{"compound": "RuIn2BiO8", "space_group": "Cmmm", "system": "Ru_In^{0}, 24 atoms per supercell", "method": "DFT (r2SCAN)", "remark": "doubtful", "density of states within about 0.4 eV of the Fermi level [states/eV per atom]": 0.197, "spin polarisation near the Fermi level [%]": -21.70}
{"compound": "HfCo6Si6", "space_group": "P6/mmm", "method": "SCAN", "density of states within about 0.4 eV of the Fermi level [states/eV per atom]": 0.486}
{"compound": "Sr3YPd8", "space_group": "Cm", "system": "v_Pd^{0} (site 1 of 4), 36 atoms per supercell", "method": "DFT (r2SCAN)", "density of states within about 0.4 eV of the Fermi level [states/eV per atom]": 0.445}
{"compound": "fluorite-type PtAl2", "space_group": "Fm-3m", "system": "Mg_Pt, 1 out of 8", "method": "LAK", "density of states within about 0.4 eV of the Fermi level [states/eV per atom]": 0.370}
{"compound": "AuAg6In2", "space_group": "C2/m", "method": "DFT-PBEsol", "density of states within about 0.4 eV of the Fermi level [states/eV per atom]": 0.268}
{"compound": "TiMnFe4", "space_group": "F-43m", "system": "v_Ti^{0}, 24 atoms per supercell", "method": "DFT (r2SCAN)", "remark": "doubtful", "density of states within about 0.4 eV of the Fermi level [states/eV per atom]": 0.712, "spin polarisation near the Fermi level [%]": -33.55, "net spin moment of the cell [μB]": 51.25, "largest spin moment on one atom [μB]": 3.795}
{"compound": "TaFeIrAl", "space_group": "I-4m2", "method": "OFR2", "density of states within about 0.4 eV of the Fermi level [states/eV per atom]": 0.376, "largest spin moment on one atom [μB]": 1.510}
{"compound": "WRh3", "space_group": "P6_3/mmc", "system": "Ga_W, 25% Ga doping", "method": "LDA (VWN)", "density of states within about 0.4 eV of the Fermi level [states/eV per atom]": 0.775}
{"compound": "C15 TiCr2", "system": "As_Cr, 1 out of 16", "method": "hybrid DFT (HSE06)", "remark": "doubtful: the average over energy may be far from the value at the Fermi level itself, and can even change the other way", "density of states within about 0.4 eV of the Fermi level [states/eV per atom]": 0.486}
{"compound": "ScAg8", "space_group": "I4/mmm", "system": "neutral Ag vacancy (next to 11 Ag and 1 Sc), 27-atom cell", "method": "OFR2", "density of states within about 0.4 eV of the Fermi level [states/eV per atom]": 0.477}
{"compound": "ZrNi2P2", "space_group": "I4/mmm", "system": "Sc substituting for Zr, 1 in 5", "method": "DFT-PBEsol", "density of states within about 0.4 eV of the Fermi level [states/eV per atom]": 0.353}
{"compound": "B2 RhIn", "system": "Pb_In, 1 out of 16", "method": "r²SCAN+SOC", "density of states within about 0.4 eV of the Fermi level [states/eV per atom]": 0.523}
{"compound": "alpha-Bi", "system": "Y_Bi, 1 out of 32", "method": "DFT (LDA)", "remark": "doubtful", "density of states within about 0.4 eV of the Fermi level [states/eV per atom]": 0.249}
{"compound": "Hf3ZrC3N", "space_group": "Cm", "system": "v_N^{0} (next to 3 Hf and 3 Zr), 48 atoms per supercell", "method": "hybrid DFT (HSE06)", "density of states within about 0.4 eV of the Fermi level [states/eV per atom]": 0.134}
{"compound": "Ba2SrAg6", "space_group": "P6/mmm", "method": "DFT (r2SCAN)", "density of states within about 0.4 eV of the Fermi level [states/eV per atom]": 0.393}
{"compound": "Ti6NO2", "space_group": "P-31m", "system": "O_i^{0}, 27 atoms per supercell", "method": "DFT (r2SCAN)", "density of states within about 0.4 eV of the Fermi level [states/eV per atom]": 0.569}
{"compound": "Ti4SiC2Sb", "space_group": "P-6m2", "system": "Si_C^{0}, 32 atoms per supercell", "method": "DFT-PBEsol", "density of states within about 0.4 eV of the Fermi level [states/eV per atom]": 0.489}
{"compound": "TiMo5IrAg", "space_group": "Pmm2", "system": "neutral Ag vacancy, 32-atom cell", "method": "DFT-PBEsol", "density of states within about 0.4 eV of the Fermi level [states/eV per atom]": 0.984}
{"compound": "Zr5Te4", "space_group": "I4/m", "system": "Ta substituting for Zr (12-fold site), 10% Ta", "method": "DFT (LDA)", "density of states within about 0.4 eV of the Fermi level [states/eV per atom]": 0.582}
{"compound": "Co3Si", "space_group": "P6_3/mmc", "system": "W_Si, 1 out of 6", "method": "optB88-vdW", "density of states within about 0.4 eV of the Fermi level [states/eV per atom]": 1.251}
{"compound": "Ca2Ir4InGe3", "space_group": "P-4m2", "method": "DFT-PBEsol", "density of states within about 0.4 eV of the Fermi level [states/eV per atom]": 0.425, "shear modulus (Hill average) [GPa]": 40.67, "Young's modulus (Hill average) [GPa]": 111.4, "elastic constant C11 [GPa]": 183.6, "elastic constant C12 [GPa]": 107.6, "elastic constant C13 [GPa]": 123.1}
{"compound": "Sr2La2MgIn3", "space_group": "R3m", "method": "vdW-DF-cx", "density of states within about 0.4 eV of the Fermi level [states/eV per atom]": 0.769}
{"compound": "Pd2AuSn", "space_group": "P4/mmm", "system": "v_Au^{0}, 32 atoms per supercell", "method": "DFT (r2SCAN)", "density of states within about 0.4 eV of the Fermi level [states/eV per atom]": 0.464}
{"compound": "Sc3Rh2In3", "space_group": "P-62m", "system": "Sn_In, 1 out of 9", "method": "rev-vdW-DF2", "density of states within about 0.4 eV of the Fermi level [states/eV per atom]": 0.622}